{"formula": "bare RuAl(110) surface", "case": "surface Ru atom (bonded to 6 Al and 4 Ru, and to C of the adsorbate; 0.1 Å above the adsorbate-free surface's top heavy atom) beside intact adsorbed Mo(CO)6, coverage 1.00 per nm²", "xc": "r2SCAN+rVV10", "remark": "at best metastable, as a reacted form is lower", "Ru-Al bond length (min) [Å]": 2.58, "maximum Ru–Al bond length [Å]": 2.75, "shortest Ru–Ru bond length [Å]": 2.93, "largest bond length d(Ru–Ru) [Å]": 3.08, "length of the Ru-C bond to the adsorbed species [Å]": 1.93}